Computed values

We ran r2SCAN+rVV10 on the reaction Ga-O + H2S → Ga-SH + H-O of one molecule with one Ga-O bond in Ga2O3 in the amorphous state (one typical bond, r = 2.01 Å, θ(Ga–O–Ga) = 107°/131° to it, nearest neighbors of attacked Ga: 6 O, of leaving O: 3 Ga) (remark: not checked against measurements; a learned potential made the glass; other bonds change too; the search is unsure in glasses with a metal) and found that its encounter complex energy relative to the infinitely separated molecule and glass is 2.40 eV.